* KP3 (I4/mcm): DFT-PBEsol volume 29 Å³/atom
* ordered Ga0.8Al0.2As (R3m): DFT-r2SCAN volume 23 Å³/atom
* tantalum vanadium iridium oxide TaVIr2O8 (Immm), -1% isotropic strain within the (001) plane: HISS (remark: doubtful) volume 10 Å³/atom
* TlNbOBr4 (C2), under 4 GPa pressure: rVV10 volume 24 Å³/atom
* ordered Cs2AuSb0.5P0.5 (Amm2): DFT-r2SCAN volume 39 Å³/atom
* SrCu2GeS2Se2 (C2): r2SCAN+rVV10 volume 22 Å³/atom
* Rb2NbSeCl5 (I4mm): PET-MAD-S 1.6 (machine-learned potential) volume 29 Å³/atom
* Rb2KTeH (P4/mmm): DFT-PBEsol volume 33 Å³/atom